r²SCAN+D3(BJ) predicts that substitutional zirconium on the vanadium site in cryolite-type Na3VF6 (site fraction 1/4) has a ΔE_sub of -2.25 eV.
HSE gives a NiSb2O6(100) slab (space group P4_2/mnm) (7.0 Å slab) an electron affinity of 5.97 eV.
r²SCAN predicts that Sn2HgS3 (space group I4/mmm) has an a-axis lattice constant of 3.985 angstrom and a unit-cell edge length c of 17.54 angstrom.
r²SCAN predicts that substitutional sulfur on the nitrogen site in filled β-Mn-type Mo3Pd2N (site fraction 1/4) has a ΔE_sub of 1.07 eV.
HISS gives substitutional bismuth on the calcium site in scheelite-type CaWO4 (12.5% Bi doping) a theoretical largest eigenvalue gap in the neighborhood of the Fermi level of 4.718 eV, a theoretical HOMO-LUMO gap of 0.000 eV, a net spin magnetization integrated over the cell of 1 Bohr magnetons and a highest spin magnetic moment among all atomic sites of 0.202 Bohr magnetons.
HSE gives an Au3Ga2Al(001) slab (space group Pmmn) (15.7 Å slab) an electron work function of 4.17 eV.
HSE predicts that Cs2HgTe2 (space group Ibam) has a ρ_calc of 5.094 g cm⁻³, a mean distance to the closest neighbouring atom of 3.276 angstrom, an a-axis lattice constant of 7.965 angstrom, a unit-cell parameter b of 15.48 angstrom, a unit-cell edge length c of 7.630 angstrom and an average distance from Hg to its 4 nearest neighbors of 2.898 angstrom.
vdW-DF2 gives an Y6Au5Sn(010) slab (space group Cmmm) (15.2 Å slab) an electron work function of 3.76 eV.
PET-OMAD-S (machine-learned potential) gives a neutral La vacancy (site 4 of 4) in CaLa9Y2 (space group P4/mmm) (24-atom cell, from the pure elements) an E_f of -0.21 eV.
r²SCAN predicts that a neutral As-on-P antisite (site 3 of 4) in InGa5P4As2 (space group Cm) (36-atom cell, from the pure elements) has an E_f of 0.11 eV.
SevenNet-0 (machine-learned potential) predicts that Mg7CoGe6O21 (space group R-3) (middle dopant pair) has a pair binding energy (negative = bound) of 0.678 eV.
GGA-PBEsol gives a neutral Al vacancy in BaGaAl (space group P3m1) (54-atom cell) a density of states N(E) averaged over approximately E_F ± 0.4 eV of 0.709 states/eV per atom.
r²SCAN predicts that MgGeSb2 (space group I-42d) has an E_form of -0.13 eV atom⁻¹.
HSE gives substitutional barium on the lanthanum site in Ca3LaPd4 (space group P4/mmm) (site fraction 1/4) a ΔE_sub of 0.92 eV.
AM05 predicts that a neutral In-on-P antisite (next to 4 In) in In5GaP2As4 (space group P3m1) (36-atom cell) (remark: doubtful: the moment doesn't fit the electron count, so bands are partly filled on this k-mesh) has a net spin magnetization integrated over the cell of 0.667 Bohr magnetons and a highest spin magnetic moment among all atomic sites of 0.098 Bohr magnetons.
GGA-PBEsol gives a neutral oxygen vacancy defect (site 4 of 5) in Engel's salt (KMgH9C2O10) (46 atoms per supercell, pure elements as reference) an E_f of 4.74 eV.